## amorphous InGaZnO₄ with a low mass density of 4.75 g cm⁻³, In atom (with a share of the trapped electrons; neighbours O at 2.14, 2.16 and 2.19 Å; nearest metal Zn at 2.57 Å; 2.28 Å from the defect) at an O vacancy (charge 0; the missing O was bonded to 1 In, 1 Ga and 2 Zn; nearest metals Zn at 2.1 Å, Ga at 2.2 Å, In at 2.3 Å, Zn at 2.4 Å and Zn at 3.0 Å)
DFT (r2SCAN) results
remark: such values missed their lab check, which had only other elements; a learned potential made the glass
¹¹⁵In NQCC (C_Q): -320 MHz
EFG tensor asymmetry: 0.73